Computed values

crystal	space group	system	theory	remark	result
V4Fe4Ir5	I4/m	(100) surface, 4.7 Å film	GGA-PBEsol	doubtful	average DOS within approximately ±0.2 eV of the Fermi level 1.022 states/eV per atom; DOS spin polarization near E_F -30.88 %; highest spin magnetic moment among all atomic sites 2.744 Bohr magnetons
CmPd₃	-	(111)-oriented film, roughly 7 Å in thickness, lead in place of the outermost curium	GGA-PBEsol	doubtful	average DOS within approximately ±0.2 eV of the Fermi level 0.444 states/eV per atom
(101̄0)-oriented CmCl₃ surface	P6₃/m, No. 176	19.1-Å-thick slab	r2SCAN meta-GGA	-	electron affinity (EA) 4.45 eV
Sb1 Sc1 Te1	I4/mmm, No. 139	neutral N interstitial (Nᵢ), pure-element reservoirs, 30-atom supercell	DFT-LDA	doubtful: it includes the strain energy of another functional's geometry	formation enthalpy 0.73 eV
Hf3Co2Au3	P-62m	(10-10) surface, 6.0 Å film	PBEsol+DMFT	-	maximum PM-phase persistent d-shell moment 0.216 Bohr magnetons; maximum instantaneous local moment of a d shell 1.442 Bohr magnetons; quasiparticle mass renormalization 1.191
GaAl3P4	Pmm2	under -0.75% of biaxial strain in the (100) plane ({110} on the underlying cubic axes)	PBEsol+D3(BJ)	-	threshold energy for strong absorption (10 per micrometer) 3.100 eV; reflectivity at 589 nm 30.09 %; refractive index n (λ = 589 nm) 3.430; Im(ñ) at 589 nm 0.009; refractive index n (λ = 193 nm) 0.921; Im(ñ) at 193 nm 2.668
Mg2 Pb3 S1 Se3 Te1	Imm2, No. 44	-	DFT-LDA	doubtful: it includes the strain energy of another functional's geometry	mixing energy relative to Mg₂Pb₃Se₃Te₂ and Mg₂Pb₃Se₃S₂ in the Imm2 structure 9.713 meV per atom
Cs2LiCrBr6	P-3m1	(10-10) surface, 12.9 Å film	r2SCAN meta-GGA	-	magnetic moment per atom 0.30 μ_B/atom
Ge3 La1	R3̄m, No. 166	Si-for-Ge substitution (Si_{Ge}) (12-fold site), Si doping level: 11.1%	r2SCAN meta-GGA	-	average distance from the impurity site to the 12 nearest atoms 3.100 Å; change in average atomic volume -0.988 %
MgZrRh	Pnma	(001) surface, 4.1 Å film	r2SCAN+rVV10	-	average DOS within approximately ±0.2 eV of the Fermi level 0.818 states/eV per atom
ordered Ge₀.₂₅Si₀.₇₅	Pmm2, No. 25	neutral antisite Ge on the Si sublattice (Ge_{Si}) (next to 1 Ge and 3 Si), cell size N_atoms = 32	GFN1-xTB (tight binding)	-	computed HOMO-LUMO gap 0.095 eV
(101̄0)-oriented Au1 In2 La3 Mg3 surface	P6̄2m, No. 189	13.3-Å-thick slab	r2SCAN meta-GGA	-	computed band gap E_g 0.00 eV